[HSE06] NaGeP(11-20) in P6_3mc, 9.0 Å film: calculated electronic band gap = 0.8 eV
[vdW-DF2] ScGeSe3 in Cmc2_1: density of electronic states g(E) within roughly 0.2 eV on either side of the Fermi level = 0.434 states/eV per atom
[optB88-vdW] ordered Sr0.75Ca0.25O in Cmmm, substitutional barium impurity at the calcium site, 1 in 4: calculated max. energy gap near E_F = 3.149 eV, calculated HOMO-LUMO gap = 3.149 eV
[rev-vdW-DF2] Mg2Rh3In(101) in P4/mmm, 11.9 Å film: density of electronic states g(E) within roughly 0.2 eV on either side of the Fermi level = 0.577 states/eV per atom